DFT results

| Crystal | Symmetry | System | Method | Remark | Result | expt. |
|---|---|---|---|---|---|---|
| Hf3Sc5N8 | R-3m | - | vdW-DF3-opt1 | - | density of states N(E) averaged over approximately E_F ± 0.4 eV 0.196 states/eV per atom | - |
| PtSnS4 | P3m1 | neutral antisite Sn on the Pt sublattice (Sn_Pt), 24-atom supercell, referenced to the pure elements | rev-vdW-DF2 | - | ΔE_f -0.36 eV | - |
| Cu4Ba2GeSb3 | P-4m2 | neutral antisite Sb on the Cu sublattice (Sb_Cu) (site 1 of 3), 30-atom supercell, referenced to the pure elements | PET-OMat-S (machine-learned potential) | - | ΔE_f 1.42 eV | - |
| SnAlO3 | P-31m | Ge substitutional on Al (Ge_Al), 1 in every 6 substituted | PET-OMat-S+D3(BJ) (machine-learned potential) | - | substitution energy 3.34 eV | - |
| AlGa2NiRu2TiHf2 | Pm | - | r2SCAN | - | density of states N(E) averaged over approximately E_F ± 0.4 eV 0.539 states/eV per atom; mixing energy relative to Ti3Ru2NiGa2Al and Hf3Ru2NiGa2Al in the Amm2 structure 9.751 meV/atom | - |
| PtCo2Ti | P4/mmm | - | WC | - | density of states N(E) averaged over approximately E_F ± 0.4 eV 1.052 states/eV per atom | - |
| Al2Ga2PSb3 | Pmm2 | - | HSEsol | - | cell volume per atom 26.1 Å³ per atom | - |
| MnAg2F5 | C2/c | Hg substitutional on Ag (Hg_Ag), 1 in every 8 substituted | r2SCAN+rVV10 | - | substitution energy 0.66 eV | - |
| Ag2CuPSe4 | I-4 | As substituting for P, 1 in 5 | PBEsol | - | substitution energy 0.27 eV | - |
| NiCo6Ir | P-6m2 | - | optB88-vdW | - | density of states N(E) averaged over approximately E_F ± 0.4 eV 1.154 states/eV per atom; spin polarisation near the Fermi level -27.21 %; largest on-site spin moment 1.589 Bohr magnetons | - |
| (110)-oriented Zn2PtCo surface | Fm-3m | 8.3 Å thick film | PBEsol+DMFT | - | maximum dynamically screened moment of a d shell in the paramagnetic state 1.327 Bohr magnetons; maximum short-time (τ = 0) d-shell moment 1.659 Bohr magnetons; effective mass enhancement 3.868 | - |
| Ni3Au3Te8 | R-3m | As substituting for Au (4-fold site), 1 in 6 | PET-OMat-S (machine-learned potential) | - | substitution energy 0.60 eV | - |
| FeRu5Sc6 | C2/m | Ni substitutional on Ru (Ni_Ru) (site 1 of 3), 1 in every 10 substituted | HSE06 | - | density of states N(E) averaged over approximately E_F ± 0.4 eV 0.412 states/eV per atom; spin polarisation near the Fermi level -8.99 %; M_tot per cell 4.84 Bohr magnetons; largest on-site spin moment 3.135 Bohr magnetons | - |
| ordered Mg0.5Zn0.5O | Pmc2_1 | neutral Mg vacancy (V_Mg) (site 1 of 2), 32 atoms per supercell | r2SCANh | - | theoretical maximum gap around the Fermi energy 1.839 eV; theoretical HOMO-LUMO gap 0.335 eV; M_tot per cell 2 Bohr magnetons; largest on-site spin moment 0.504 Bohr magnetons | Mg0.5Zn0.5O (alloy): band gap = 4.5 eV (film, metastable solid solution) |
| Ac2NOCl | P3m1 | I substituting for Cl, 1 in 9 | HSE06 | - | substitution energy 1.39 eV | - |
| Au5Ag | P-1 | - | r2SCAN | - | theoretical bandgap energy 0.00 eV | - |
| CaNbB4 | P6/mmm | (11-20) surface, 4.6 Å film | HSE06 | doubtful | density of states N(E) averaged over approximately E_F ± 0.2 eV 0.198 states/eV per atom | - |
| GaCu2Pt5 | Pbam | Ag substitutional on Cu (Ag_Cu), 1 in every 8 substituted | r2SCAN | - | density of states N(E) averaged over approximately E_F ± 0.4 eV 0.572 states/eV per atom | - |
| P2Se3 | P2_1/c | - | PET-OMat-S+D3(BJ) (machine-learned potential) | doubtful: it relaxed to a cell whose proportions differ from the given one's by over 8% | bulk modulus B 18 GPa | - |
| thortveitite-type Y2Si2O7 | - | Na substitutional on Y (Na_Y), 1 in every 6 substituted | PBEsol | - | M_tot per cell 2 Bohr magnetons; largest on-site spin moment 0.248 Bohr magnetons | - |
| (001)-oriented ScGe2 surface | Cmcm | 3.8 Å thick film | r2SCAN | - | surface energy 0.93 J m-2 | - |
| LaBr2 | - | S substituting for Br in a sheet, 1 in 24 | r2SCAN | doubtful: the cells may differ in a second way, such as a distortion that only some of them made, so their differences needn't come from the stated change | a 4.156 Å; thickness d from the bottommost to the topmost atom 3.925 Å; mean dopant–neighbour distance over the 3 closest atoms 2.740 Å; areal strain based on area per atom 1.066 % | - |
| SnGeSi6 | Amm2 | neutral Ge-on-Si antisite (next to 2 Ge and 2 Si), 64-atom cell, from the pure elements | r2SCAN | - | ΔE_f -0.08 eV | - |
| PtMg2Ca | Pnma | In substitutional on Mg (In_Mg), 1 in every 16 substituted | HSE06 | - | density of states N(E) averaged over approximately E_F ± 0.4 eV 0.400 states/eV per atom | - |
| NiFeSe4 | C2/m | - | PBEsol+DMFT | - | maximum dynamically screened moment of a d shell in the paramagnetic state 1.186 Bohr magnetons; maximum short-time (τ = 0) d-shell moment 1.972 Bohr magnetons; effective mass enhancement 2.079 | - |
| Heusler Co2MnGe | - | In substitutional on Co (In_Co), 1 in every 16 substituted | PBEsol | - | a 5.721 Å; mean dopant–neighbour distance over the 8 closest atoms 2.606 Å; relative change in volume per atom 3.629 % | - |
| (100)-oriented CoMn surface | Pmma | 9.7 Å thick film | LDA (VWN) | - | density of states N(E) averaged over approximately E_F ± 0.2 eV 1.336 states/eV per atom | - |
| Ir6TiHf3Sc4 | Cm | - | PET-MAD-S 1.6 (machine-learned potential) | - | VRH shear modulus G 61.20 GPa; Hill-averaged Young's modulus 161.4 GPa; largest normal-mode wavenumber at the simulation cell's Brillouin-zone center 284.7 cm^-1; mixing energy relative to Sc2Hf2Ir3 and Sc2Ti2Ir3 in the R-3m structure 5.937 meV/atom; Hill-averaged Poisson ratio 0.318; polycrystalline longitudinal sound velocity 4.340 km s⁻¹ | - |
| Al2CoFe4 | R-3m | - | PBEsol | - | density of states N(E) averaged over approximately E_F ± 0.4 eV 0.957 states/eV per atom; spin polarisation near the Fermi level 16.69 %; largest on-site spin moment 2.086 Bohr magnetons | - |
| Ti3MoCo2 | - | (101) film, about 9 Å thick ({310} on the underlying cubic axes) | PBEsol | - | density of states N(E) averaged over approximately E_F ± 0.2 eV 1.106 states/eV per atom | - |
| A15 SnV3 | - | Mo substitutional on vanadium (Mo_V), dopant: Mo, 4.17% | r2SCAN | - | a 4.941 Å; mean dopant–neighbour distance over the 14 closest atoms 2.878 Å; relative change in volume per atom 0.357 % | - |
| AlAuS2 | P4_2/m | - | r2SCAN+SOC | doubtful: it includes the strain energy of another functional's geometry | ΔH_f -0.79 eV per atom | - |